Calculated properties

Within hybrid DFT (HSE06), the (10-10) surface of yttrium zirconium nitride (YZr2N3) (P-3m1, No. 164) (14.2-Å-thick slab) is found to have a work function of 3.9 eV.

The (001) surface of intermetallic V6Mo2Mn (C2/m, No. 12) (12.6-Å-thick slab) was studied in DFT (r2SCAN), where its work function equals 3.6 eV.

Within GAM, the (100) surface of zirconium titanium silicide (Zr2TiSi2) (P4/mbm, No. 127) (3.4-Å-thick slab) is found to have a work function of 3.5 eV.

The (110) surface of ordered W0.1Mo0.9 (P4/mmm, No. 123) (4.4-Å-thick slab) was studied in HSE12, where its work function equals 4.6 eV.

Within r2SCAN+SOC, the (010) surface of intermetallic Ti2Ta2Zn (Fmmm, No. 69) (8.7-Å-thick slab) is found to have a work function of 4.4 eV.

Within HSEsol, the (100) surface of yttrium cobalt germanide (YCo2Ge2) (P4/nmm, No. 129) (4.0-Å-thick slab) is found to have a work function of 4.2 eV.

The (001) surface of scandium platinum germanide (ScPtGe) (Pnma, No. 62) (11.1-Å-thick slab) was studied in DFT (r2SCAN), where its work function equals 3.5 eV.

A (100) slab of intermetallic Au2Ag3 (with a thickness of about 10 Å) was studied in DFT (PBEsol), where its work function equals 4.9 eV.

The (110) surface of MgRhPdZn (F-43m) (8.6 Å film) was studied in r2SCAN+SOC, where its work function equals 4.4 eV.

Within DFT (PBEsol), the (100) surface of Ca2Cl2CuO2 (I4/mmm, No. 139) (5.7-Å-thick slab) is found to have a work function of 4.7 eV.

The (10-10) surface of intermetallic Mg2Y3In (P-3m1, No. 164) (9.1-Å-thick slab) was studied in SOGGA, where its work function equals 3.3 eV.

Within DFT (r2SCAN), the (11-20) surface of NiAgCu5 (R3m) (5.2 Å film) is found to have a work function of 4.3 eV.

The (311) surface of TaW (Fd-3m) (7.7 Å film) was studied in r2SCAN+rVV10, where its work function equals 4.1 eV.

Within BEEF-vdW, the (001) surface of ruthenium bismuth oxide (RuBiO4) (P21/c, No. 14) (11.0-Å-thick slab) is found to have a work function of 5.2 eV.

Within r2SCAN+SOC, the (110) surface of intermetallic AuCu2Zn (Pmmm, No. 47) (4.4-Å-thick slab) (remark: doubtful) is found to have a work function of 4.7 eV.

Within DFT (r2SCAN), the (110) surface of Ta5WRu4 (P4/mmm) (6.8 Å film) is found to have a work function of 4.7 eV.